a-SiO2 functionalized with OH at 4.1 groups/nm², surface O atom (bonded to Si, and to Hf of the adsorbate; 0.4 Å below the adsorbate-free surface's top heavy atom) beside the adsorbed product of the step O-H* + O-Hf(NEtMe)3* → (O)2Hf(NEtMe)2* + HNEtMe (earlier: Hf(NEtMe)4 binds at O-H and loses NEtMe as HNEtMe), 0.69 nm⁻² coverage by HSE06 ΔSCF on r²SCAN+rVV10 geometries (remark: its lab check passed, but had no case like this; one small patch, and a learned potential made the glass; the surface is metastable, as it has a lower form; the product may have lower forms) => O 1s binding energy (referenced to the vacuum level of the adsorbate-free surface, calibrated to one measured line) 536.81 eV, ΔBE(O 1s) vs. the substrate peak -1.36 eV